Calculated properties

- K2P3 (Fmmm), neutral P interstitial, 30-atom cell: SCAN+rVV10 total magnetic moment per cell 0.996 μB, maximum local spin moment 0.121 μB
- In₂Ge₂O₇ (Fd3̄m), P-for-O substitution (2-fold site), 1 in 28: optB88-vdW (remark: doubtful) total magnetic moment per cell 0.111 μB, maximum local spin moment 0.028 μB